Calculations on the reaction Si2H6(g) → SiH3* + SiH3* (dissociative adsorption) at two neighbouring top atoms (bare Si and bare Si) on otherwise H-covered Si(111) (1.15 nm² cell) with transition-state theory on RPBE//r2SCAN+rVV10 (remark: r2SCAN+rVV10 missed its lab check on barriers) yield a log10 of the number of barrier crossings per second per free site from the gas at 1 Torr, 400 °C of -5.0, a log10 of the number of barrier crossings per second per free site from the gas at 1 Torr, 600 °C of -3.2, a log10 of the number of barrier crossings per second per free site from the gas at 1 Torr, 800 °C of -2.0 and a log10 of the number of barrier crossings per second per free site from the gas at 1 Torr, 1000 °C of -1.2. With transition-state theory on ωB97M-V//r2SCAN+rVV10, we obtain for the reaction O-Hf(NEtMe)3* + H2 → O-HfH(NEtMe)2* + HNEtMe (co-reactant's ligand exchange; following O-H* + Hf(NEtMe)4 → O-Hf(NEtMe)3* + HNEtMe; the grafted Hf is bonded to one O and one OH of the surface) on OH-terminated α-cristobalite SiO₂(101), 4.9 single SiOH/nm² (slab model with a 1.63 nm² lateral cell) (remark: r2SCAN+rVV10 missed its lab check on barriers; a lower path may exist; the products lie above the transition state) a log10 of the number of barrier crossings per second per free site from the gas at 1 Torr, 100 °C of -11.4, a log10 of the number of barrier crossings per second per free site from the gas at 1 Torr, 200 °C of -8.2, a log10 of the number of barrier crossings per second per free site from the gas at 1 Torr, 300 °C of -6.2 and a log10 of the number of barrier crossings per second per free site from the gas at 1 Torr, 400 °C of -4.7.